compound & case & theory & remark & segregation energy from a substitutional site in bulk NiSi (negative if bound) [eV] \\
\hline
P atom replacing Ni at the coincident-lattice interface between orthorhombic Pnma NiSi(010) and two graphene layers & substituting for Ni 1.3 Å from the interface plane, one solute atom per 1.13 nm², matched at 4:21 surface cells, rotated by 12.6°, graphene strained by 2.4% and 1% & r²SCAN+rVV10 & not checked against measurements; an idealized interface, with no sites tried inside the graphene & -2.42 \\